Computed values

Compound & Symmetry & Method & Result \\
\hline
PdNi3Sn2Si2 & Pm & SCAN & density of states N(E) averaged over approximately E$_F$ ± 0.2 eV 0.407 states/eV per atom \\
epsilon-indium monoselenide & P-6m2, #187 & PET-OMAD-S+D3(BJ) (machine-learned potential) & volume per atom 27.3 Å³/atom \\